We ran r²SCAN + SOC on LiB6C in Amm2 and found that its carrier concentration n = p in the undoped material at 900 K is 4.5e+15 cm^-3.

We ran r²SCAN and PBEsol+U on MnCu2GeS4 in Pmn21, no. 31 and found that its high-frequency dielectric constant ε_∞ is 8.56, its ionic permittivity is 1.93, its optical refractive index is 2.93, its optical birefringence is 0.162, its reflectivity below the band gap is 0.241 and its optical polarizability is 26.0 Å³ per formula unit.